First-principles data

1. monoclinic Ca₃Cu₃Ga₆Sn₂Si [C2, no. 5], at p = 6 GPa: r2SCAN density of states within about 0.4 eV of the Fermi level 0.208 states/eV per atom
2. monoclinic WTa₂Al₈ [C2/m, no. 12], uniaxial strain ε = -2% along [001]: r2SCAN density of states within about 0.4 eV of the Fermi level 0.347 states/eV per atom, energy relative to the unstrained cell 3.561 meV/atom, uniaxial stress, positive in tension -3.804 GPa
3. tetragonal Na₂ScRuO₆ [P4/mmm, no. 123], ordered, space group P4/mmm, 67% unlike pairs: vdW-DF density of states within about 0.4 eV of the Fermi level 0.510 states/eV per atom, largest spin moment on one atom 0.001 μB
4. cubic Rh₂AgGe [Pm3̄m, no. 221]: HSE06 density of states within about 0.4 eV of the Fermi level 0.333 states/eV per atom
5. La12In3Al [P4/mmm]: r2SCAN density of states within about 0.4 eV of the Fermi level 1.167 states/eV per atom
6. rhombohedral CrWN₂ [R3m, no. 160], parallel spin alignment: r2SCAN density of states within about 0.4 eV of the Fermi level 0.397 states/eV per atom, spin polarisation near the Fermi level -25.29 %, largest spin moment on one atom 2.424 μB
7. trigonal Ni₉Cd₃CN₂ [P3̄m1, no. 164]: PBEsol density of states within about 0.4 eV of the Fermi level 0.738 states/eV per atom
8. trigonal Hg₆Se₅Te [P3̄m1, no. 164], fixed Sn₆Se₅Te cell: HSE06 (remark: doubtful) density of states within about 0.4 eV of the Fermi level 0.317 states/eV per atom
9. trigonal Ga₂Al₄N₃As₃ [P3m1, no. 156]: r2SCAN density of states within about 0.4 eV of the Fermi level 0.061 states/eV per atom
10. Fe2NiB [I-4], +3% uniaxial strain along [100]: r2SCAN density of states within about 0.4 eV of the Fermi level 0.645 states/eV per atom, spin polarisation near the Fermi level -50.65 %, largest spin moment on one atom 2.792 μB, energy relative to the unstrained cell 4.875 meV/atom, uniaxial stress, positive in tension 5.124 GPa
11. rhombohedral ordered Cr₃Sn₀.₅Si₀.₅ [R3̄, no. 148]: HSE06 density of states within about 0.4 eV of the Fermi level 0.619 states/eV per atom
12. rhombohedral SrPd₄O₈ [R3̄m, no. 166], (0001) biaxial strain, ε = +1.5%: PBEsol (remark: doubtful: the average over energy may be far from the value at the Fermi level itself, and can even change the other way) density of states within about 0.4 eV of the Fermi level 0.774 states/eV per atom
13. monoclinic ordered LaLiSi₀.₂₅Ge₀.₇₅ [C2, no. 5], fixed La₄Zn₄SiGe₃ cell: HSE12 density of states within about 0.4 eV of the Fermi level 0.610 states/eV per atom
14. Mg2Pd5Ag3Au2 [Cm], at 7.5 GPa: optB88-vdW density of states within about 0.4 eV of the Fermi level 0.346 states/eV per atom
15. Hg3Sn3Se4Te2 [C2/m]: PBEsol density of states within about 0.4 eV of the Fermi level 0.304 states/eV per atom
16. tetragonal La₂RhPdB₂N₂ [P4̄m2, no. 115]: r2SCAN+D3(BJ)-ATM density of states within about 0.4 eV of the Fermi level 0.296 states/eV per atom